{"compound": "F4 In1 Na1", "space_group": "I41/amd", "method": "HSE06", "magnetic moment [μB per atom]": 0.00}
{"compound": "Au1 Br4 Co1 Se2", "space_group": "C2", "method": "r2SCAN+rVV10", "formation energy [eV per atom]": -0.27}
{"compound": "C2 Mo1 V1", "space_group": "P63/mmc", "method": "PBE", "shear modulus [GPa]": 183, "Young's modulus [GPa]": 460}
{"compound": "H6 I1 P1 Si1", "space_group": "Cmc21", "method": "r2SCAN+D4", "magnetic moment [μB per atom]": 0.00}
{"compound": "Na3NCl6", "space_group": "P-1", "method": "r2SCAN", "magnetic moment [μB per atom]": 0.00}
{"compound": "F2 Hg1 K1", "space_group": "I4/mmm", "method": "r2SCAN", "volume [Å³ per atom]": 18.1}
{"compound": "Rb3 S1 Te2", "space_group": "P-62m", "method": "r2SCAN+rVV10", "formation energy [eV per atom]": -1.03}
{"compound": "Br1 Cl4 Cr1 Tl3", "space_group": "P4/mbm", "method": "r2SCAN+U+rVV10", "volume [Å³ per atom]": 28.8}
{"compound": "Al5 H4 La4 Si3", "space_group": "P1", "method": "r2SCAN", "density [g/cm³]": 4.52, "cohesive energy [eV/atom]": 4.13, "states at Fermi level [per eV per atom]": 0.403}
{"compound": "Ca5Pt2Cd", "space_group": "I4/mcm", "method": "r2SCAN", "volume [Å³ per atom]": 27.9}
{"compound": "Cl3 Na1", "space_group": "Pm-3n", "method": "r2SCAN", "density [g/cm³]": 2.64, "energy above competing phases [meV/atom]": 328, "cohesive energy [eV/atom]": 2.02, "states at Fermi level [per eV per atom]": 0.31}
{"compound": "B4 N1 Ti1 Y2", "space_group": "P63/mmc", "method": "r2SCAN", "bulk modulus [GPa]": 193}